compound & space group & case & theory & remark & result & measured \\
\hline
MgZnSi2N4 & Pc & -1% biaxial strain in the (001) plane & PBE & - & hole effective mass (harmonic mean over directions) 1.116 m_e; strain energy E$_{s}$ 2.352 meV/atom; mean in-plane stress (negative in compression) -3.397 GPa & - \\
Ge2SeTe & - & sheet, +1.5% biaxial strain in its plane & LDA & - & hole effective mass (harmonic mean over directions) 0.098 m_e; strain energy E$_{s}$ 3.889 meV/atom; average in-plane stress σ$_{2D}$ (+ tensile, − compressive) 2.176 N/m & - \\
Mo$_{2}$SSe$_{2}$Te & #11 & +2.4% biaxial strain parallel to (001), zero out-of-plane strain & vdW-DF-cx & - & hole effective mass (harmonic mean over directions) 0.984 m_e & - \\
Li8HfO6 & R-3 & +1% biaxial strain in the (0001) plane & PBE & - & hole effective mass (harmonic mean over directions) 1.248 m_e; strain energy E$_{s}$ 0.889 meV/atom; mean in-plane stress (negative in compression) 1.969 GPa & - \\
Mg$_{2}$O$_{3}$Zn & #164 & - & PBEsol & - & hole effective mass (harmonic mean over directions) 1.045 m_e & - \\
B1 magnesia & - & external pressure of 6 GPa & r²SCAN & - & hole effective mass (harmonic mean over directions) 0.898 m_e; m.p. 3762 K & MgO (cubic, Fm-3m) at ambient pressure: melting point = 2852 °C \\
Mg$_{5}$S$_{3}$Se$_{2}$ & #160 & - & LDA & - & hole effective mass (harmonic mean over directions) 0.667 m_e & - \\
Cu$_{2}$InO$_{4}$Sc & #12 & - & PBEsol & doubtful & hole effective mass (harmonic mean over directions) 3.297 m_e & - \\